With transition-state theory on r2SCAN+rVV10, we obtain for the reaction MoO2Cl2 → MoO2Cl* + Cl* at a full inhibitor layer of (dimethylamino)trimethylsilane (bound by SiMe3(NMe2) → SiC3H9* + C2H6N*; 0.8 per nm²) on bare a-HfO2 (surface cell area 1.19 nm², p = 10 Pa) (remark: not checked against measurements; one patch of a glass that a learned potential made; the product can fall back, so it assumes a further step that takes 1 s; with estimated vibrations) a log10 of the net rate per site in s⁻¹, ignoring competing reactions (250 °C) of -0.4, a log10 of the net rate per site in s⁻¹, ignoring competing reactions (400 °C) of -2.1 and a log10 of the net rate per site in s⁻¹, ignoring competing reactions (550 °C) of -4.1.
With PBEsol, we obtain for the band of the Hf-O stretch of O bonded to Hf and three Mg (mixed with the skeletal bend at Mg bonded to six O; bend of OH bonded to three Mg; one mode per cell) at the reacting site after the step O-H* + HfCl4 → O-HfCl3* + HCl on hydroxylated MgO(111), with 13.1 bridging OH per nm² (simulation cell of 0.9 nm²) (remark: the product may have lower forms) a mean length of the stretching bonds of 1.929 Å.
Calculations on a surface O atom (bonded to Si, and to B of the adsorbate; 0.3 Å below the adsorbate-free surface's top heavy atom) beside the adsorbed product of the step O-H* + B2H6 → O-B2H5* + H2 on α-cristobalite SiO2(101) with 4.9 single silanols per nm² (coverage 0.61 per nm²) with r2SCAN+rVV10 (remark: the product may have lower forms) yield a bond length O-Si of 1.62 Å and a bond length O-B (to the adsorbate) of 1.37 Å.
With PBEsol, we obtain for the band of the N-H stretch of hydrogen-bonded NH bonded to two Si (2 modes per cell) at the reacting site after the step N-H* + SiMe2(NMe2)2 → N-SiMe2(NMe2)* + HNMe2 on (0001) face of beta-Si3N4 carrying 6.0 NH2 sites and 6.0 NH sites per nm² (simulation cell of 1.5 nm²) (remark: such values missed their lab check in r2SCAN+rVV10; the product may have lower forms) a harmonic wavenumber (intensity-weighted mean) of 3123 cm-1.
Calculations on the Ru(CO) adsorbate on Ru(10-11) with r2SCAN+rVV10//rev-vdW-DF2 (remark: the same calculation in rev-vdW-DF2 missed its lab check) yield a formation energy (against Ru(s), CH4(g), H2O(g) and H2(g)) of 1.58 eV.
With r²SCAN, we obtain for an H atom (neighbours In at 1.78 Å (which has 4 O), Zn at 1.88 Å (4 O); nearest O at 2.52 and 2.63 Å) at an O vacancy holding one H (charge -1; as H on metal; the missing O was bonded to 3 In and 1 Zn; nearest metals In at 2.0 Å, In at 2.1 Å, Zn at 2.3 Å, In at 2.5 Å and Zn at 3.3 Å) in a-InGaZnO (In:Ga:Zn = 2:1:1) (remark: such values missed their lab check, which had only other elements; a learned potential made the glass; it may ionize in a larger cell; metals trap two of the electrons, and in HSE06 such forms are almost never as stable as charge +1; includes a lasting rearrangement of the glass) a quadrupole coupling C_Q of ²H of 0.053 MHz and a field-gradient asymmetry η of 0.27.
With rev-vdW-DF2//r2SCAN+rVV10, we obtain for the reaction [C4H9S]* + Hf(NMe2)4 → NMe2* + [C4H9S]Hf(NMe2)3 (Hf(NMe2)4 = tetrakis(dimethylamido)hafnium) at a full inhibitor layer of butanethiol (bound by BuSH → C4H9S* + ½ H2; 5.6 per nm²) on clean (100) surface of TiN (supercell area of 1.78 nm²) (remark: not checked against measurements; from a constrained structure, not a true saddle; its electronic state is in doubt; the reference layer relaxed to a lower form) an activation barrier (from the adsorbed state) of 7.21 eV.
Calculations on a Zn atom (neighbours O at 1.86, 1.88 and 2.00 Å; nearest metal Zn at 3.00 Å; 1.99 Å from the defect) at an O vacancy (charge +1; the missing O was bonded to 2 In and 2 Zn; nearest metals Zn at 2.0 Å, In at 2.1 Å, In at 2.3 Å, Zn at 2.5 Å and In at 3.2 Å) in amorphous In-Ga-Zn oxide (In:Ga:Zn = 1:1:2) with LAK on r2SCAN geometries (remark: a learned potential made the glass; this form is never the stable one in HSE06) yield a net s spin on the atom (in its PAW sphere) of 0.007 electrons, a net p spin on the atom (in its PAW sphere) of 0.017 electrons and a net d spin on the atom (in its PAW sphere) of 0.015 electrons.